First-principles data

Q: What does r²SCAN give for Cs$_{2}$TaOF$_{5}$ (I4mm)?
A: The volume is 21.7 Å³/atom.

Task: estimate the SevenNet-l3i5 (machine-learned potential) result for Mg$_{2}$LaZn$_{2}$ intermetallic (I4/mmm) (-2% biaxial strain in the (110) plane).
Answer: volume 22.5 Å³/atom